Simulation summary

Crystal	System	Functional	Remark	Areal number density of film H to electrode Ru contacts [per nm²]	Shortest contact distance between film H and electrode Ru atoms [Å]	Mean separation of film H and electrode Ru atoms in contact across the interface [Å]	Areal number density of film O to electrode Ru contacts [per nm²]	Shortest contact distance between film O and electrode Ru atoms [Å]	Mean separation of film O and electrode Ru atoms in contact across the interface [Å]
a shorted capacitor of polar (Pca21) HfO2 (111) between Ru(0001) electrodes	6 cation planes thick, hcp Ru strained to fit the film, abrupt single-domain model, polarization counted from cubic fluorite, with 1/2 H added for each outermost cation at its top interface, polarized toward the top interface, at the interface that the polarization points toward	r2SCAN+rVV10	not checked against measurements	4.5	1.66	1.67	6.7	2.07	2.14